tetragonal copper iron sulfide (CuFeS$_{2}$) in I-4
functional: GGA-PBEsol
total magnetic moment per atom: 0.0 μB per atom

TiMnCo6 in P4/mmm
functional: v2-sregTM
total magnetic moment per atom: 0.8 μB per atom